- SrCuInSe3 [P21/m]: DFT (PBEsol) elastic Debye temperature 240.2 K
- CaAlSbO [P63mc]: DFT (PBEsol) elastic Debye temperature 343.0 K